Rb3Pb4F12 (space group Im-3) / r2SCAN meta-GGA / mean Bader charge on rubidium atoms 0.91 e / mean Bader charge on lead atoms 1.69 e / mean Bader charge on fluorine atoms -0.79 e
orthorhombic CaSnBi (space group Cmcm) / r2SCAN+rVV10 / mean Bader charge on calcium atoms 1.34 e / mean Bader charge on tin atoms -0.44 e / mean Bader charge on bismuth atoms -0.90 e
Tl2Ti2O7 (space group C2/m) / r2SCAN meta-GGA / mean Bader charge on thallium atoms 1.72 e / mean Bader charge on titanium atoms 2.29 e / mean Bader charge on oxygen atoms -1.14 e
orthorhombic BiCuPdTe3 (space group P2_12_12_1) / r2SCAN+rVV10 / mean Bader charge on bismuth atoms 0.69 e / mean Bader charge on copper atoms 0.18 e / mean Bader charge on palladium atoms -0.22 e / mean Bader charge on tellurium atoms -0.21 e
rhombohedral LiTl3Zr3S8 (space group R-3m) / r2SCAN meta-GGA / mean Bader charge on lithium atoms 0.90 e / mean Bader charge on thallium atoms 0.66 e / mean Bader charge on zirconium atoms 2.19 e / mean Bader charge on sulfur atoms -1.18 e
Ir2MnAl (space group P4/mmm) / r2SCAN meta-GGA / mean Bader charge on iridium atoms -1.61 e / mean Bader charge on manganese atoms 0.96 e / mean Bader charge on aluminum atoms 2.27 e
monoclinic C6H2KN3O7 (space group P2_1/m) / r2SCAN+rVV10 / mean Bader charge on potassium atoms 0.90 e / mean Bader charge on carbon atoms 0.33 e / mean Bader charge on oxygen atoms -0.60 e / mean Bader charge on nitrogen atoms 0.33 e / mean Bader charge on hydrogen atoms 0.17 e
orthorhombic Sr3Sb (space group Pnma) / r2SCAN+rVV10 / mean Bader charge on strontium atoms 0.76 e / mean Bader charge on antimony atoms -2.28 e
cubic Fe15Rh (space group Pm-3m) / r2SCAN meta-GGA / mean Bader charge on iron atoms 0.06 e / mean Bader charge on rhodium atoms -0.87 e
triclinic C11H11BrO2 (space group P-1) / r2SCAN+rVV10 / mean Bader charge on carbon atoms 0.16 e / mean Bader charge on hydrogen atoms 0.07 e / mean Bader charge on oxygen atoms -1.20 e / mean Bader charge on bromine atoms -0.20 e
tetragonal Hf2TiSi2 (space group P4/mbm) / r2SCAN meta-GGA / mean Bader charge on hafnium atoms 1.24 e / mean Bader charge on titanium atoms 1.02 e / mean Bader charge on silicon atoms -1.75 e
trigonal ScZrCSe (space group P-3m1) / r2SCAN meta-GGA / mean Bader charge on scandium atoms 1.72 e / mean Bader charge on zirconium atoms 1.81 e / mean Bader charge on carbon atoms -2.22 e / mean Bader charge on selenium atoms -1.31 e
orthorhombic Ni3Sn2 (space group Pnma) / r2SCAN meta-GGA / mean Bader charge on nickel atoms -0.29 e / mean Bader charge on tin atoms 0.44 e
triclinic Zr3CrMn8 (space group P1) / r2SCAN meta-GGA / mean Bader charge on zirconium atoms 1.20 e / mean Bader charge on chromium atoms 0.25 e / mean Bader charge on manganese atoms -0.48 e
orthorhombic Nb2Ru3Ga (space group Cmmm) / r2SCAN meta-GGA / mean Bader charge on niobium atoms 1.24 e / mean Bader charge on ruthenium atoms -0.94 e / mean Bader charge on gallium atoms 0.35 e
ZnInSn2 (space group P4/mmm) / r2SCAN meta-GGA / mean Bader charge on zinc atoms 0.01 e / mean Bader charge on indium atoms 0.14 e / mean Bader charge on tin atoms -0.07 e